Simulation summary

compound  space group  system  theory  largest on-site spin moment [μB]  relative energy vs. the run started with all spins parallel [meV per Co atom]
orthorhombic Co₂Pt intermetallic  No. 63  spins 90° spiral  DFT (LDA)  1.393  146.0